Within DFT (PBEsol), an Ag substitutional on Pt (Ag(Pt)) in Mo6IrPt (Pm-3) (1 in 4) is found to have an a of 4.955 Å, an average bond length at the dopant site (12 nearest neighbors) of 2.780 Å and an atomic volume change ΔΩ/Ω0 of 0.199 %.